crystal	case	functional	remark	reactive adsorption energy from the gas (negative if exothermic) [eV]
adsorption system of NF₃ on hydroxylated TiO₂(001) (anatase), 4.7 terminal OH nm^-2	coverage 0.78 per nm², reacted: split into NO (with O from the surface, unbound) and 3 × F (on Ti), 3 F-N bonds opened	ωB97M-V//r²SCAN+rVV10	not checked against measurements; the real surface's reconstruction is left out; other products may be lower	-4.65